Calculated properties

Crystal; Symmetry; Functional; Bulk modulus B0 [GPa]
Al6As2PSb3; Cm, #8; PET-MAD-S 1.6+D3(BJ) (machine-learned potential); 61
Ga4P2AsSb; P3m1, #156; MACE-MPA-0 (machine-learned potential); 65